First-principles data

| Formula | Space group | Theory | Remark | Result |
|---|---|---|---|---|
| rhombohedral CdGaSbS | R3m, No. 160 | r²SCAN+rVV10 | - | r2SCAN phonon thermal conductivity in the a direction at 300 K from Boltzmann transport theory 12.74 W/(m·K); lattice thermal conductivity along the b axis at 300 K (BTE, r2SCAN) 12.74 W/(m·K); phonon thermal conductivity along the c axis at 300 K from r2SCAN Boltzmann transport calculations 10.74 W/(m·K); phonon mean free path at 50% cumulative lattice thermal conductivity at 300 K (BTE, r2SCAN) 124.4 nm; κL (avg., isotopically pure, 300 K, r2SCAN-BTE) 12.34 W/(m·K); proportion of heat-carrying phonon scattering due to four-phonon interactions in an r2SCAN BTE calculation at 300 K 19.1 % |
| CuAlGeSe4 | I-4 | DFT (r2SCAN) | - | r2SCAN phonon thermal conductivity in the a direction at 300 K from Boltzmann transport theory 6.70 W/(m·K); lattice thermal conductivity along the b axis at 300 K (BTE, r2SCAN) 6.70 W/(m·K); phonon thermal conductivity along the c axis at 300 K from r2SCAN Boltzmann transport calculations 7.49 W/(m·K); phonon mean free path at 50% cumulative lattice thermal conductivity at 300 K (BTE, r2SCAN) 123.9 nm; κL (avg., isotopically pure, 300 K, r2SCAN-BTE) 7.10 W/(m·K); proportion of heat-carrying phonon scattering due to four-phonon interactions in an r2SCAN BTE calculation at 300 K 9.2 % |
| orthorhombic Mn2SnS4 | Pnma, No. 62 | DFT (r2SCAN) | without scattering by spins | r2SCAN phonon thermal conductivity in the a direction at 300 K from Boltzmann transport theory 0.88 W/(m·K); lattice thermal conductivity along the b axis at 300 K (BTE, r2SCAN) 1.41 W/(m·K); phonon thermal conductivity along the c axis at 300 K from r2SCAN Boltzmann transport calculations 1.45 W/(m·K); κL (avg., isotopically pure, 300 K, r2SCAN-BTE) 1.26 W/(m·K); maximum directional lattice thermal conductivity at 300 K from the Boltzmann transport equation with r2SCAN 1.45 W/(m·K) |
| orthorhombic Cd3Ti2O7 | Cmc21, No. 36 | DFT (r2SCAN) | - | r2SCAN phonon thermal conductivity in the a direction at 300 K from Boltzmann transport theory 2.49 W/(m·K); lattice thermal conductivity along the b axis at 300 K (BTE, r2SCAN) 2.63 W/(m·K); phonon thermal conductivity along the c axis at 300 K from r2SCAN Boltzmann transport calculations 2.57 W/(m·K); phonon mean free path at 50% cumulative lattice thermal conductivity at 300 K (BTE, r2SCAN) 28.8 nm; κL (avg., isotopically pure, 300 K, r2SCAN-BTE) 2.57 W/(m·K); proportion of heat-carrying phonon scattering due to four-phonon interactions in an r2SCAN BTE calculation at 300 K 11.7 % |
| monoclinic InAsS4 | P2/m, No. 10 | r²SCAN+rVV10 | without scattering by electrons | r2SCAN phonon thermal conductivity in the a direction at 300 K from Boltzmann transport theory 7.01 W/(m·K); lattice thermal conductivity along the b axis at 300 K (BTE, r2SCAN) 6.58 W/(m·K); phonon thermal conductivity along the c axis at 300 K from r2SCAN Boltzmann transport calculations 1.66 W/(m·K); κL (avg., isotopically pure, 300 K, r2SCAN-BTE) 5.09 W/(m·K); lattice thermal conductivity along the most conductive direction at 300 K (dispersion-corrected r2SCAN) 7.0 W/(m·K) |
| tetragonal BeGeAs2 | I-42d, No. 122 | r²SCAN+rVV10 | - | r2SCAN phonon thermal conductivity in the a direction at 300 K from Boltzmann transport theory 47.68 W/(m·K); lattice thermal conductivity along the b axis at 300 K (BTE, r2SCAN) 47.68 W/(m·K); phonon thermal conductivity along the c axis at 300 K from r2SCAN Boltzmann transport calculations 45.80 W/(m·K); phonon mean free path at 50% cumulative lattice thermal conductivity at 300 K (BTE, r2SCAN) 389.7 nm; κL (avg., isotopically pure, 300 K, r2SCAN-BTE) 49.69 W/(m·K); proportion of heat-carrying phonon scattering due to four-phonon interactions in an r2SCAN BTE calculation at 300 K 6.1 % |
| monoclinic ThTi2O6 | C2/c, No. 15 | DFT (r2SCAN) | - | r2SCAN phonon thermal conductivity in the a direction at 300 K from Boltzmann transport theory 3.75 W/(m·K); lattice thermal conductivity along the b axis at 300 K (BTE, r2SCAN) 3.95 W/(m·K); phonon thermal conductivity along the c axis at 300 K from r2SCAN Boltzmann transport calculations 5.57 W/(m·K); phonon mean free path at 50% cumulative lattice thermal conductivity at 300 K (BTE, r2SCAN) 36.6 nm; κL (avg., isotopically pure, 300 K, r2SCAN-BTE) 4.24 W/(m·K); proportion of heat-carrying phonon scattering due to four-phonon interactions in an r2SCAN BTE calculation at 300 K 6.3 % |
| Ac2MnO5 | Pnma | DFT (r2SCAN) | without scattering by spins | r2SCAN phonon thermal conductivity in the a direction at 300 K from Boltzmann transport theory 1.64 W/(m·K); lattice thermal conductivity along the b axis at 300 K (BTE, r2SCAN) 2.42 W/(m·K); phonon thermal conductivity along the c axis at 300 K from r2SCAN Boltzmann transport calculations 1.22 W/(m·K); κL (avg., isotopically pure, 300 K, r2SCAN-BTE) 1.77 W/(m·K); maximum directional lattice thermal conductivity at 300 K from the Boltzmann transport equation with r2SCAN 2.42 W/(m·K) |
| tetragonal MgHg2ZnSe4 | I-4, No. 82 | r²SCAN+rVV10 | - | r2SCAN phonon thermal conductivity in the a direction at 300 K from Boltzmann transport theory 0.58 W/(m·K); lattice thermal conductivity along the b axis at 300 K (BTE, r2SCAN) 0.58 W/(m·K); phonon thermal conductivity along the c axis at 300 K from r2SCAN Boltzmann transport calculations 0.66 W/(m·K); phonon mean free path at 50% cumulative lattice thermal conductivity at 300 K (BTE, r2SCAN) 7.9 nm; κL (avg., isotopically pure, 300 K, r2SCAN-BTE) 0.61 W/(m·K); proportion of heat-carrying phonon scattering due to four-phonon interactions in an r2SCAN BTE calculation at 300 K 42.2 % |
| orthorhombic KY2CuS4 | Cmcm, No. 63 | DFT (r2SCAN) | - | r2SCAN phonon thermal conductivity in the a direction at 300 K from Boltzmann transport theory 4.43 W/(m·K); lattice thermal conductivity along the b axis at 300 K (BTE, r2SCAN) 2.40 W/(m·K); phonon thermal conductivity along the c axis at 300 K from r2SCAN Boltzmann transport calculations 2.73 W/(m·K); phonon mean free path at 50% cumulative lattice thermal conductivity at 300 K (BTE, r2SCAN) 34.7 nm; κL (avg., isotopically pure, 300 K, r2SCAN-BTE) 3.20 W/(m·K); proportion of heat-carrying phonon scattering due to four-phonon interactions in an r2SCAN BTE calculation at 300 K 12.7 % |
| trigonal CaZn7O8 | P3m1, No. 156 | DFT (r2SCAN) | - | r2SCAN phonon thermal conductivity in the a direction at 300 K from Boltzmann transport theory 12.64 W/(m·K); lattice thermal conductivity along the b axis at 300 K (BTE, r2SCAN) 12.64 W/(m·K); phonon thermal conductivity along the c axis at 300 K from r2SCAN Boltzmann transport calculations 13.66 W/(m·K); phonon mean free path at 50% cumulative lattice thermal conductivity at 300 K (BTE, r2SCAN) 41.5 nm; κL (avg., isotopically pure, 300 K, r2SCAN-BTE) 13.64 W/(m·K); proportion of heat-carrying phonon scattering due to four-phonon interactions in an r2SCAN BTE calculation at 300 K 8.8 % |
| trigonal ZrGe2O6 | P-31m, No. 162 | DFT (r2SCAN) | - | r2SCAN phonon thermal conductivity in the a direction at 300 K from Boltzmann transport theory 17.77 W/(m·K); lattice thermal conductivity along the b axis at 300 K (BTE, r2SCAN) 17.77 W/(m·K); phonon thermal conductivity along the c axis at 300 K from r2SCAN Boltzmann transport calculations 15.95 W/(m·K); phonon mean free path at 50% cumulative lattice thermal conductivity at 300 K (BTE, r2SCAN) 54.2 nm; κL (avg., isotopically pure, 300 K, r2SCAN-BTE) 17.59 W/(m·K); proportion of heat-carrying phonon scattering due to four-phonon interactions in an r2SCAN BTE calculation at 300 K 2.3 % |
| BeSnP2 | I-42d | DFT (r2SCAN) | - | r2SCAN phonon thermal conductivity in the a direction at 300 K from Boltzmann transport theory 36.95 W/(m·K); lattice thermal conductivity along the b axis at 300 K (BTE, r2SCAN) 36.95 W/(m·K); phonon thermal conductivity along the c axis at 300 K from r2SCAN Boltzmann transport calculations 33.06 W/(m·K); phonon mean free path at 50% cumulative lattice thermal conductivity at 300 K (BTE, r2SCAN) 431.5 nm; κL (avg., isotopically pure, 300 K, r2SCAN-BTE) 42.19 W/(m·K); proportion of heat-carrying phonon scattering due to four-phonon interactions in an r2SCAN BTE calculation at 300 K 6.5 % |
| monoclinic Mg2Si2As3P | C2, No. 5 | DFT (r2SCAN) | - | r2SCAN phonon thermal conductivity in the a direction at 300 K from Boltzmann transport theory 18.01 W/(m·K); lattice thermal conductivity along the b axis at 300 K (BTE, r2SCAN) 17.02 W/(m·K); phonon thermal conductivity along the c axis at 300 K from r2SCAN Boltzmann transport calculations 17.66 W/(m·K); phonon mean free path at 50% cumulative lattice thermal conductivity at 300 K (BTE, r2SCAN) 221.2 nm; κL (avg., isotopically pure, 300 K, r2SCAN-BTE) 17.84 W/(m·K); proportion of heat-carrying phonon scattering due to four-phonon interactions in an r2SCAN BTE calculation at 300 K 7.5 % |
| trigonal BaSr2O3 | P-3m1, No. 164 | DFT (r2SCAN) | - | r2SCAN phonon thermal conductivity in the a direction at 300 K from Boltzmann transport theory 4.24 W/(m·K); lattice thermal conductivity along the b axis at 300 K (BTE, r2SCAN) 4.24 W/(m·K); phonon thermal conductivity along the c axis at 300 K from r2SCAN Boltzmann transport calculations 4.15 W/(m·K); phonon mean free path at 50% cumulative lattice thermal conductivity at 300 K (BTE, r2SCAN) 19.1 nm; κL (avg., isotopically pure, 300 K, r2SCAN-BTE) 4.22 W/(m·K); Γ_4ph/Γ_total of heat-carrying phonons (r2SCAN, 300 K) 10.5 % |
| rhombohedral GaGeSe | R-3m, No. 166 | r²SCAN+rVV10 | - | r2SCAN phonon thermal conductivity in the a direction at 300 K from Boltzmann transport theory 19.70 W/(m·K); lattice thermal conductivity along the b axis at 300 K (BTE, r2SCAN) 19.70 W/(m·K); phonon thermal conductivity along the c axis at 300 K from r2SCAN Boltzmann transport calculations 2.19 W/(m·K); phonon mean free path at 50% cumulative lattice thermal conductivity at 300 K (BTE, r2SCAN) 94.0 nm; κL (avg., isotopically pure, 300 K, r2SCAN-BTE) 14.65 W/(m·K); proportion of heat-carrying phonon scattering due to four-phonon interactions in an r2SCAN BTE calculation at 300 K 6.8 % |